First-principles data

amorphous multicomponent oxide with In, Ga and Zn cations in a mole ratio of 3:2:1, O atom (bonded to 3 In and 1 Zn; 3.57 Å from the defect) at an O vacancy with one H 2.9 Å away (charge -1; as H on metal; the missing O was bonded to 1 In, 1 Ga and 2 Zn; the metals nearest to the vacant site are Ga at 1.7 Å, In at 1.9 Å, Zn at 2.2 Å, Zn at 2.3 Å and In at 3.6 Å); HSE06 on r2SCAN geometries (remark: such values missed their lab check; a learned potential made the glass; it may ionize in a larger cell; metals trap two of the electrons, and in HSE06 such forms are almost never as stable as charge +1); ¹⁷O quadrupole coupling C_Q (eQV_zz/h) 2.35 MHz
amorphous oxide of In and Ga in the atomic ratio 2:1, O atom (bonded to 2 In and 1 Ga; 2.65 Å from the defect) at interstitial H (charge -1; as H on metal; nearest metals In at 1.9 Å, In at 1.9 Å, Ga at 2.3 Å, In at 3.2 Å and Ga at 3.3 Å); LAK on r2SCAN geometries (remark: such values missed their lab check; a learned potential made the glass; usually not the lowest form at this charge); ¹⁷O quadrupole coupling C_Q (eQV_zz/h) 3.68 MHz
amorphous In-Zn oxide (In:Zn = 1:5), O atom (bonded to 4 Zn; 2.86 Å from the defect) at an O vacancy holding one H (charge -1; as H on metal; the missing O was bonded to 2 In and 2 Zn; nearest metals Zn at 1.8 Å, In at 2.3 Å, In at 2.4 Å, Zn at 2.7 Å and Zn at 3.6 Å); DFT (r2SCAN) (remark: such values missed their lab check; a learned potential made the glass; it may ionize in a larger cell; metals trap two of the electrons, and in HSE06 such forms are almost never as stable as charge +1); ¹⁷O quadrupole coupling C_Q (eQV_zz/h) 1.63 MHz; quadrupolar asymmetry 0.58
a-Ga<sub>2</sub>O<sub>3</sub>, O atom (bonded to 3 Ga; 2.29 Å from the defect) at interstitial H (charge -1; as H on metal; nearest metals Ga at 1.6 Å, Ga at 2.8 Å, Ga at 2.9 Å, Ga at 3.0 Å and Ga at 3.2 Å); HSE06 on r2SCAN geometries (remark: such values missed their lab check; a learned potential made the glass; usually not the lowest form at this charge); ¹⁷O quadrupole coupling C_Q (eQV_zz/h) 5.70 MHz
amorphous oxide of Ga and Zn in the atomic ratio 5:1, O atom (bonded to 3 Ga; 2.62 Å from the defect) at interstitial H (charge -1; as H on metal; nearest metals Ga at 1.6 Å, Ga at 2.3 Å, Ga at 2.8 Å, Ga at 2.9 Å and Zn at 3.0 Å); LAK on r2SCAN geometries (remark: such values missed their lab check; a learned potential made the glass; usually not the lowest form at this charge); ¹⁷O quadrupole coupling C_Q (eQV_zz/h) 5.05 MHz
amorphous InGaZnO<sub>4</sub> cooled from the melt at 3 K/ps, O atom (bonded to 2 In and 1 Ga; 3.10 Å from the defect) at an O vacancy holding one H (charge -1; as H on metal; the missing O was bonded to 2 In and 2 Zn; nearest metals In at 1.7 Å, Zn at 1.9 Å, In at 2.1 Å, Zn at 2.4 Å and Ga at 3.4 Å); LAK on r2SCAN geometries (remark: such values missed their lab check; a learned potential made the glass; it may ionize in a larger cell; metals trap two of the electrons, and in HSE06 such forms are almost never as stable as charge +1); ¹⁷O quadrupole coupling C_Q (eQV_zz/h) 4.71 MHz
amorphous oxide of In and Ga in the atomic ratio 1:5, O atom (bonded to 1 In and 2 Ga; 1.62 Å from the defect) at an O vacancy holding two H (charge +2; as one H on metal and a hydroxyl; the missing O was bonded to 3 Ga; nearest metals Ga at 1.8 Å, Ga at 2.1 Å, Ga at 2.1 Å, Ga at 3.1 Å and Ga at 3.6 Å); HSE06 on r2SCAN geometries (remark: such values missed their lab check; a learned potential made the glass); ¹⁷O quadrupole coupling C_Q (eQV_zz/h) 4.13 MHz
amorphous oxide of In and Ga in the atomic ratio 3:1, O atom (bonded to 4 In at 2.14 to 2.27 Å), quenched, defect-free, sample ID 6; LAK on r2SCAN geometries (remark: such values missed their lab check; a learned potential made the glass); ¹⁷O quadrupole coupling C_Q (eQV_zz/h) -1.83 MHz
amorphous multicomponent oxide with In, Ga and Zn cations in a mole ratio of 1:3:6, O atom (bonded to 2 Ga and 1 Zn; to 1 Ga and 2 Zn without the defect; 2.37 Å from the defect) at an O vacancy (charge +2; the missing O was bonded to 1 Ga and 3 Zn; nearest metals Zn at 1.7 Å, Ga at 2.3 Å, Ga at 2.6 Å, Zn at 2.8 Å and Zn at 2.8 Å); DFT (r2SCAN) (remark: such values missed their lab check; a learned potential made the glass; includes a lasting rearrangement of the glass); ¹⁷O quadrupole coupling C_Q (eQV_zz/h) 4.98 MHz; quadrupolar asymmetry 0.44
amorphous oxide of Ga and Zn in the atomic ratio 2:1, O atom (bonded to 3 Ga at 1.81 to 2.16 Å), quenched, defect-free, sample ID 8; LAK on r2SCAN geometries (remark: such values missed their lab check; a learned potential made the glass); ¹⁷O quadrupole coupling C_Q (eQV_zz/h) 4.40 MHz
amorphous oxide of In and Ga in the atomic ratio 1:2, O atom (bonded to 2 In and 1 Ga at 1.84 to 2.18 Å), quenched, defect-free, sample ID 8; LAK on r2SCAN geometries (remark: such values missed their lab check; a learned potential made the glass); ¹⁷O quadrupole coupling C_Q (eQV_zz/h) 5.49 MHz
amorphous oxide of Ga and Zn in the atomic ratio 1:2, O atom (bonded to 1 Ga and 3 Zn at 1.84 to 2.09 Å) (the lower in coupling of 2 such), quenched, defect-free, sample ID 5; r2SCAN with semicore states (remark: such values missed their lab check; a learned potential made the glass); ¹⁷O quadrupole coupling C_Q (eQV_zz/h) -2.83 MHz
amorphous In-Ga-Zn oxide (In:Ga:Zn = 2:1:3), O atom (bonded to 1 In, 1 Ga and 1 Zn at 1.83 to 2.17 Å), defect-free, quenched sample 7; r2SCAN with semicore states (remark: such values missed their lab check; a learned potential made the glass); ¹⁷O quadrupole coupling C_Q (eQV_zz/h) 3.34 MHz
amorphous In-Zn oxide (In:Zn = 1:3), O atom (bonded to 1 In and 3 Zn; 3.04 Å from the defect) at interstitial H (charge -1; as H on metal; nearest metals Zn at 1.5 Å, Zn at 1.8 Å, Zn at 2.1 Å, Zn at 2.7 Å and Zn at 3.1 Å); LAK on r2SCAN geometries (remark: such values missed their lab check; a learned potential made the glass; usually not the lowest form at this charge); ¹⁷O quadrupole coupling C_Q (eQV_zz/h) 2.78 MHz
amorphous In-Ga-Zn oxide (In:Ga:Zn = 1:4:1), O atom (bonded to 3 Ga; 2.74 Å from the defect) at interstitial H (charge -1; as a hydroxyl; nearest metals Ga at 2.5 Å, Ga at 2.6 Å, In at 2.8 Å, Ga at 2.8 Å and Ga at 3.6 Å); DFT (r2SCAN) (remark: such values missed their lab check; a learned potential made the glass; metals trap two of the electrons, and in HSE06 such forms are almost never as stable as charge +1); ¹⁷O quadrupole coupling C_Q (eQV_zz/h) 5.12 MHz; quadrupolar asymmetry 0.31
amorphous oxide of In and Zn in the atomic ratio 2:1, O atom (bonded to 3 In; 2.93 Å from the defect) at interstitial H (charge -1; as a hydroxyl; nearest metals Zn at 2.1 Å, Zn at 2.4 Å, In at 2.7 Å, In at 2.8 Å and In at 2.9 Å); DFT (r2SCAN) (remark: such values missed their lab check; a learned potential made the glass; it may ionize in a larger cell; metals trap two of the electrons, and in HSE06 such forms are almost never as stable as charge +1); ¹⁷O quadrupole coupling C_Q (eQV_zz/h) -1.92 MHz; quadrupolar asymmetry 0.89